{"compound": "peroxide-type STH defect (q = +2) in a-InGaZnO4 (3 K/ps quench)", "method": "HSE06 hybrid DFT", "remark": "a learned potential made the glass; not checked against measurements, and a related check on crystals missed", "standard deviation of the (+2/0) charge transition level across sites at the top of the valence band [eV]": 0.16, "standard deviation over sites at the valence band maximum of the transition level ε(+2/0) relative to the VBM [eV]": 0.13}